1. Sr2Au3Zn4Ga [#115]: DFT-r2SCAN reflectance (λ = 450 nm) 71 %, reflectance (λ = 550 nm) 71 %, reflectance (λ = 633 nm) 71 %, reflectance (λ = 650 nm) 72 %
2. Na4Cd3(CO3)4(OH)2 [#14]: r2SCAN+rVV10 average Na Bader charge 0.89 e, average Cd Bader charge 1.39 e, average H Bader charge 0.61 e, average C Bader charge 2.34 e, average O Bader charge -1.31 e
3. NaSb2F7·H2O [#14]: DFT-r2SCAN Sb 5s orbital occupancy per atom 1.6, mean energy of the filled antimony 5s states measured from the valence band edge -5.08 eV, Sb 5p orbital occupancy per atom 1.2, mean energy of the filled antimony 5p states measured from the valence band edge -3.62 eV, O 2p orbital occupancy per atom 5.0, mean energy of the filled oxygen 2p states measured from the valence band edge -3.91 eV
4. CaIrInSn [#38]: DFT-r2SCAN Ir 5d orbital occupancy per atom 8.3, iridium 5d band centre (filled states only, Fermi level at zero) -2.38 eV, In 5s orbital occupancy per atom 1.3, indium 5s band centre (filled states only, Fermi level at zero) -5.79 eV, In 5p orbital occupancy per atom 2.3, indium 5p band centre (filled states only, Fermi level at zero) -3.00 eV
5. CsGaGeO4 [#173]: DFT-HSE06 calculated direct gap Eg^dir 5.24 eV, calculated band gap with SOC 5.18 eV
6. Ca2CuGa [#11]: DFT-r2SCAN calculated energy gap 0.0 eV
7. C2H12BI3N2 [P21/m]: r2SCAN+rVV10 shifted to the HSE06 gap zero-frequency electronic refractive index 2.46, optical permittivity ε_opt 6.06, n at 589 nm 2.02, birefringence Δn at long wavelengths 1.809, birefringence (λ = 589 nm) 1.493, direct absorption onset at α = 1 μm⁻¹ 1.82 eV
8. Sr8Zn2In [#12]: DFT-r2SCAN net magnetization 0.021 T, spin polarisation P(EF) -57 %
9. Ca2Pd4AlSn3 [P-4m2]: DFT-r2SCAN real relative permittivity (n² − k²) at 633 nm -8.5, imaginary part of the dielectric function at 633 nm 11
10. GdZn3 [Cmcm]: DFT-r2SCAN enthalpy of formation -0.4 eV per atom
11. YbBi2O4Br [P4/mmm]: DFT-r2SCAN average Yb Bader charge 2.20 e, average Bi Bader charge 1.86 e, average O Bader charge -1.30 e, average Br Bader charge -0.72 e
12. Y8PtSb3Te4 [#166]: r2SCAN+rVV10 Vzz at the Sb nucleus 1.87 ×10²¹ V/m², Sb-site field-gradient asymmetry parameter 0.30, unsigned quadrupole coupling constant (QCC) of Sb 24.5 MHz, highest Sb NQR frequency 7.22 MHz
13. ScNi4B [P6/mmm]: DFT-r2SCAN maximum ρλ over the transport axes 22.5 ×10⁻¹⁶ Ω m²
14. CsMgAsO4 [R-3]: DFT-r2SCAN effective mass of electrons 0.46 m₀
15. Ce2Br5F2 [#65]: r2SCAN+U minimum Ce–F interatomic distance 2.25 angstrom, minimum Ce–Br interatomic distance 2.93 angstrom
16. Nb3AsS3 [#176]: DFT-r2SCAN elastic stiffness C11 143 GPa, elastic stiffness C12 46.5 GPa, elastic stiffness C13 71.7 GPa, elastic stiffness C33 194 GPa, elastic stiffness C44 69.8 GPa
17. RhPd2Sn2 [#36]: DFT-r2SCAN density of states at the Fermi level with spin-orbit coupling 0.43 per eV per atom
18. Cs4NpO5 [#79]: r2SCAN+rVV10 abs(m_spin) on Np (SOC) 0.89 μ_B
19. Au6InGa2 [C2/c]: DFT-r2SCAN unsigned quadrupole coupling constant (QCC) of Ga 28.0 MHz, highest Ga NQR frequency 15.0 MHz
20. LuNiGa2 [#63]: DFT-r2SCAN reflectance (λ = 450 nm) 47 %, reflectance (λ = 550 nm) 55 %, reflectance (λ = 633 nm) 60 %, reflectance (λ = 650 nm) 60 %
21. Mn5Al [#65]: DFT-r2SCAN enthalpy of formation -0.1 eV per atom
22. zinc indium telluride [#121]: r2SCAN+rVV10 shifted to the HSE06 gap calculated offset of the absorption onset above the band gap 0.07 eV, direct absorption onset at α = 10 μm⁻¹ 2.46 eV, α at 589 nm (direct transitions only) 5.1 per μm, ideal PCE at 0.5 μm absorber thickness (direct transitions only) 29.0 %
23. Y3Zn3Ga2 [#63]: DFT-r2SCAN absorption cross section per particle volume (C_abs/V) for a small sphere immersed in water, 400 to 700 nm 19 μm²/μm³, absorption cross section per particle volume (C_abs/V) for a small sphere immersed in water, 700 to 1350 nm 5.3 μm²/μm³
24. gallium(II) sulfide [#12]: r2SCAN+rVV10 electron effective mass along the b axis 0.28 m₀, effective mass of electrons at an angle of 4° to [101] 0.38 m₀, electron effective mass me* at 23° from c 0.55 m₀